Computed values

Compound & Case & Functional & Remark & Result \\
\hline
a-In-Ga-O (cation ratio In:Ga = 2:1) & In atom (with a share of the trapped electrons; neighbours O at 2.05, 2.09, 2.15 and 2.23 Å; nearest metal In at 2.91 Å; 2.16 Å from the defect) at an O vacancy with one H 2.6 Å away (charge -1; as H on metal; the missing O was bonded to 3 In and 1 Ga; the metals nearest to the vacant site are In at 1.7 Å, Ga at 2.2 Å, In at 2.2 Å, Ga at 2.5 Å and Ga at 3.5 Å) & DFT (r2SCAN) & such values missed their lab check, which had only other elements; a learned potential made the glass; metals trap two of the electrons, and in HSE06 such forms are almost never as stable as charge +1; the sign means little, as η is near 1 & ¹¹⁵In C_Q 139 MHz; asymmetry η$_Q$ of the quadrupole coupling tensor 0.87 \\
a-In-Zn-O (cation ratio In:Zn = 5:1) & In atom (bonded to 6 O; 2.69 Å from the defect) at an O vacancy with one H 4.1 Å away (charge +1; as H on metal; the missing O was bonded to 4 In; the metals nearest to the vacant site are In at 2.2 Å, In at 2.3 Å, In at 2.5 Å, In at 2.7 Å and Zn at 2.9 Å) & LAK on r2SCAN geometries & such values missed their lab check, which had only other elements; a learned potential made the glass; the sign means little, as η is near 1 & ¹¹⁵In C_Q 119 MHz \\